Compound; Symmetry; Case; Theory; Site spin magnetisation (Voronoi-cell integration) [electrons]
rutile GeO2; -; Tc_Ge defect, charge 0, spin 3/2, about D2h symmetry, nucleus: Tc with 6 O at 1.97 to 1.98 Å, part of the defect and with the most spin; r2SCAN on HSE06 geometries; 2.315
HfZrO4; Pc; Ti_Hf-H_i pair, polar orthorhombic phase, Hf and Zr in alternate (001) planes, charge -2, spin 1/2, about C1 symmetry, nucleus: Zr with 7 O at 2.05 to 2.25 Å, 3.42 Å from the atom with the most spin; r2SCAN on HSE06 geometries; 0.004